Formula & Space group & Case & Method & Remark & Result \\
\hline
bare hexagonal La2O3(0001) & - & C atom (bonded to 3 H and N; one of 8 alike) of intact adsorbed Hf(NMe2)4, coverage 0.83 per nm² & r2SCAN ΔSCF on r2SCAN+rVV10 geometries & not checked against measurements & initial-state C 1s binding energy shift vs. C bonded to 3 H and N in gas-phase Hf(NMe2)4, mean of 8 such atoms 0.23 eV \\
bare (10$\bar{1}$0) face of beta-Si$_3$N$_4$ & - & C atom (in C5H7O2; bonded to H and 2 C) of reacted acetylacetone (enol) (split into C5H7O2 (on Si) and H (on N)), at a coverage of 0.76/nm² & r2SCAN ΔSCF on r2SCAN+rVV10 geometries & not checked against measurements; other products may be lower & initial-state part of the C 1s shift (relative to C bonded to H and 2 C in gaseous Hacac) 2.40 eV \\
uncovered (111) face of iridium & - & C atom (bonded to H and 2 C; one of 2 alike) of intact adsorbed (1,5-cyclooctadiene)(ethylcyclopentadienyl)iridium, at a coverage of 0.63/nm² & r2SCAN ΔSCF on r2SCAN+rVV10 geometries & not checked against measurements; partly dissociated, with a bond stretched by over 18% & initial-state part of the C 1s shift (relative to C bonded to H, 2 C and Ir in gaseous Ir(EtCp)(cod), a mean over 2 such atoms, after adding the adsorbate-free surface's work function) 0.99 eV \\
SiO$_2$/4H-SiC (polar faces) & - & C atom (bonded to 3 Si at 1.78 Å; 2.0 Å from the defect's centre; 3.2 Å into the 4H-SiC from the interface at the C face (000-1) of 4H-SiC) at a Si vacancy (charge -3; spin moment 1 μB; 3.8 Å into the 4H-SiC from the interface at the C face (000-1) of 4H-SiC) in a stack & PBEsol ΔSCF on HSE06 geometries & atoms' shifts narrowly missed their lab check; one small model of the interface & ΔE$_{init}$(C 1s) relative to the mean binding energy inside defect-free 4H-SiC -2.54 eV; C 1s binding energy shift due to final-state effects, relative to the average inside the 4H-SiC with the defect absent -0.30 eV \\
beta-gallium(III) oxide & C2/m & carbon–lithium defect pair (C$_{O}$–Li$_{i}$), charge -1, on the O site with 4 Ga at 1.87 to 2.07 Å, atom: C with 4 Ga at 1.89 to 1.98 Å and 1 Li at 2.21 Å, part of the defect & r2SCAN ΔSCF & such values missed their lab check & C 1s BE shift due to initial-state effects, relative to the C_i defect at q = +4 -10.11 eV \\
wurtzite aluminum nitride & P6$_3$mc & carbon–carbon defect pair (C$_{N}$–C$_{N}$), charge 0, atom: C with 4 Al at 1.94 to 2.13 Å, part of the defect & r2SCAN ΔSCF & such values missed their lab check & C 1s BE shift due to initial-state effects, relative to the C-on-N defect at q = -1 2.99 eV \\
uncovered (0001) face of ruthenium & - & C atom (in C6H18N3Ti; bonded to 3 H and N; C-N 1.44 Å) of the adsorbed product of the step Ti(NMe2)4 → Ti(NMe2)3* + NMe2*, at a coverage of 0.99/nm² & r2SCAN ΔSCF on r2SCAN+rVV10 geometries & not checked against measurements; the product may have lower forms & initial-state part of the C 1s shift (relative to C bonded to 3 H and N in gaseous Ti(NMe2)4, a mean over 8 such atoms, after adding the adsorbate-free surface's work function) 1.55 eV \\
α-cristobalite SiO2(101) with 4.9 single silanols per nm² & - & C atom (in C4H11N2Sb; bonded to 3 H and N; C-N 1.47 Å; one of 2 alike) of the adsorbed product of the step O-Sb(NMe2)2* + H → O-Sb(NMe2)(NMeCH2)* + H2 (earlier: Sb(NMe2)3 binds at O-H and loses NMe2 as HNMe2), coverage 0.61 per nm² & r2SCAN ΔSCF on r2SCAN+rVV10 geometries & not checked against measurements; the product may have lower forms & initial-state part of the C 1s shift (relative to C bonded to 3 H and N in gaseous Sb(NMe2)3) 0.92 eV \\
GaN(0001) with 75% OH and 25% H$_2$O on the top-layer Ga sites & - & C atom (in C3H9Si; bonded to 3 H and Si; one of 3 alike) of the adsorbed product of the step O-H* + SiMe3(NMe2) → O-SiMe3* + HNMe2, at a coverage of 0.95/nm² & r2SCAN ΔSCF on r2SCAN+rVV10 geometries & not checked against measurements; the slab has an unscreened polarization field; the surface is metastable, as it has a lower form; the product may have lower forms & initial-state C 1s binding-energy shift vs. C bound to 3 H and Si in gas-phase (dimethylamino)trimethylsilane (DMATMS) 0.13 eV \\
amorphous InGaZnO$_4$ surface at a coverage of 6.9 OH per nm² & - & C atom (in a molecule with no bond to the surface; bonded to 3 H and Si; one of 3 alike) of intact adsorbed SiMe3(NMe2), at a coverage of 0.86/nm² & r2SCAN ΔSCF on r2SCAN+rVV10 geometries & not checked against measurements; one small patch, and a learned potential made the glass; the surface is metastable, as it has a lower form & initial-state C 1s binding-energy shift vs. C bound to 3 H and Si in gas-phase (dimethylamino)trimethylsilane (DMATMS) 0.16 eV \\
clean C54-TiSi$_2$(001) slab & - & C atom (bonded to 3 H and C; one of 6 alike) of intact adsorbed Ti(OiPr)4, at a coverage of 0.64/nm² & r2SCAN ΔSCF on r2SCAN+rVV10 geometries & not checked against measurements; the thin slab distorts; the surface is metastable, as it has a lower form & initial-state part of the C 1s shift (relative to C bonded to 3 H and C in gaseous Ti(OiPr)4, after adding the adsorbate-free surface's work function) 0.38 eV \\
alpha-Al2O3 & R-3c & C on O's site next to Si on Al's site, charge -3, atom: C with 1 Si at 1.70 Å and 3 Al at 1.88 to 1.96 Å, part of the defect & r2SCAN ΔSCF & such values missed their lab check & C 1s BE shift due to initial-state effects, relative to the C-on-Al defect at q = +1 -12.95 eV \\
bare a-HfO$_2$ & - & C atom (in C5H7O2; bonded to O and 2 C; one of 2 alike) of reacted acetylacetone (enol) (split into C5H7O2 (on Hf) and H (on O)), at a coverage of 0.84/nm² & r2SCAN ΔSCF on r2SCAN+rVV10 geometries & not checked against measurements; one small patch, and a learned potential made the glass; other products may be lower & initial-state part of the C 1s shift (relative to C bonded to O and 2 C in gaseous Hacac, C-O 1.25 Å, C-C 1.43 to 1.50 Å) 1.64 eV \\
uncovered (111) face of rhodium & - & C atom (bonded to 3 H and Si; one of 2 alike) of intact adsorbed SiMe2Cl2, at a coverage of 1.01/nm² & r2SCAN ΔSCF on r2SCAN+rVV10 geometries & not checked against measurements; at best metastable, as a reacted form is lower & initial-state part of the C 1s shift (relative to C bonded to 3 H and Si in gaseous SiMe2Cl2, after adding the adsorbate-free surface's work function) 1.26 eV \\
pristine Cu$_2$O (111) facet & - & C atom (bonded to H, O and 2 C) of intact adsorbed iPrOH, at a coverage of 0.81/nm² & r2SCAN ΔSCF on r2SCAN+rVV10 geometries & not checked against measurements; another termination may be more stable; the surface is metastable, as it has a lower form; includes a rearrangement of the slab & initial-state part of the C 1s shift (relative to C bonded to H, O and 2 C in gaseous iPrOH) 1.62 eV \\
clean c-TaN(100) with a distorted structure & - & C atom (bonded to 2 H, N and C; one of 4 alike) of intact adsorbed Hf(NEtMe)4, at a coverage of 0.65/nm² & r2SCAN ΔSCF on r2SCAN+rVV10 geometries & not checked against measurements; the thin slab distorts; the surface is metastable, as it has a lower form; the slab is probably too thin, so it may be 0.4 eV off & initial-state part of the C 1s shift (relative to C bonded to 2 H, N and C in gaseous Hf(NEtMe)4, after adding the adsorbate-free surface's work function) 1.03 eV \\